DFT results

| formula | symmetry | theory | result |
|---|---|---|---|
| Pd4Pt2Cu3 | C2/m | r2SCAN | palladium 4d occupation number per atom 9.4; occupied Pd 4d band center relative to the Fermi level -2.47 eV; platinum 5d occupation number per atom 9.0; occupied Pt 5d band center relative to the Fermi level -3.04 eV; copper 3d occupation number per atom 9.7; occupied Cu 3d band center relative to the Fermi level -2.16 eV |
| Cu2SiSe3 | Cmc21 | r2SCAN | copper 3d occupation number per atom 9.8; Cu 3d-band center vs. VBM (occupied states) -1.99 eV; silicon 3p occupation number per atom 2.3; selenium 4p occupation number per atom 4.6; Se 4p-band center vs. VBM (occupied states) -4.17 eV |
| Y2PdAg | P4/mmm | r2SCAN | yttrium 4d occupation number per atom 2.1; occupied Y 4d band center relative to the Fermi level -2.09 eV; palladium 4d occupation number per atom 9.3; occupied Pd 4d band center relative to the Fermi level -3.35 eV; silver 4d occupation number per atom 9.7; occupied Ag 4d band center relative to the Fermi level -5.33 eV |
| La2Rh3Cu | R-3m | r2SCAN | copper 3d occupation number per atom 9.6; occupied Cu 3d band center relative to the Fermi level -3.03 eV |
| K5NpO6 | C2/m | r2SCAN | oxygen 2p occupation number per atom 4.8; O 2p-band center vs. VBM (occupied states) -1.37 eV |
| K2BaHgF6 | P21/c | r2SCAN | potassium 3p occupation number per atom 6.0; K 3p-band center vs. VBM (occupied states) -10.73 eV; barium 5p occupation number per atom 5.9; Ba 5p-band center vs. VBM (occupied states) -9.52 eV; mercury 5d occupation number per atom 9.9; Hg 5d-band center vs. VBM (occupied states) -3.57 eV |
| Ba2AgAu4Sn3 | P-4m2 | r2SCAN | tin 5s occupation number per atom 1.7; occupied Sn 5s band center relative to the Fermi level -7.33 eV; tin 5p occupation number per atom 3.3; occupied Sn 5p band center relative to the Fermi level -2.70 eV |
| In2UBr4F2 | C2/m | r2SCAN+rVV10 | indium 5s occupation number per atom 1.9; In 5s-band center vs. VBM (occupied states) -2.84 eV; indium 5p occupation number per atom 0.6; In 5p-band center vs. VBM (occupied states) -3.36 eV; uranium 6d occupation number per atom 1.5; U 6d-band center vs. VBM (occupied states) -4.58 eV |
| BaSrCu2O4 | Amm2 | r2SCAN+U | barium 5p occupation number per atom 5.8; Ba 5p-band center vs. VBM (occupied states) -10.99 eV; copper 3d occupation number per atom 9.3; Cu 3d-band center vs. VBM (occupied states) -3.92 eV; oxygen 2p occupation number per atom 5.3; O 2p-band center vs. VBM (occupied states) -2.46 eV |
| C6H18ClN3O7S | P31c | r2SCAN+rVV10 | carbon 2p occupation number per atom 2.6; C 2p-band center vs. VBM (occupied states) -5.10 eV; hydrogen 1s occupation number per atom 0.5; H 1s-band center vs. VBM (occupied states) -6.03 eV; oxygen 2p occupation number per atom 4.8; O 2p-band center vs. VBM (occupied states) -2.86 eV |
| YFeBN | P4/nmm | r2SCAN | nitrogen 2p occupation number per atom 4.1; occupied N 2p band center relative to the Fermi level -4.59 eV |
| Mg3In2Ga | Cmmm | r2SCAN | gallium 4p occupation number per atom 2.8; occupied Ga 4p band center relative to the Fermi level -2.92 eV |
| Ru4Ir3 | P63/m | r2SCAN | ruthenium 4d occupation number per atom 7.1; occupied Ru 4d band center relative to the Fermi level -3.48 eV; iridium 5d occupation number per atom 7.8; occupied Ir 5d band center relative to the Fermi level -4.13 eV |
| Mg3Ag4In2Ga2 | P-3m1 | r2SCAN | silver 4d occupation number per atom 9.8; occupied Ag 4d band center relative to the Fermi level -5.52 eV; indium 5s occupation number per atom 1.4; occupied In 5s band center relative to the Fermi level -5.32 eV; indium 5p occupation number per atom 2.3; occupied In 5p band center relative to the Fermi level -2.89 eV |
| C11H9NO4 | P21 | r2SCAN+rVV10 | carbon 2p occupation number per atom 2.6; C 2p-band center vs. VBM (occupied states) -4.57 eV; hydrogen 1s occupation number per atom 0.7; H 1s-band center vs. VBM (occupied states) -5.03 eV; oxygen 2p occupation number per atom 4.6; O 2p-band center vs. VBM (occupied states) -3.31 eV |
| Y4Cu3Bi8 | P-4m2 | r2SCAN+rVV10 | bismuth 6p occupation number per atom 3.5; occupied Bi 6p band center relative to the Fermi level -2.90 eV |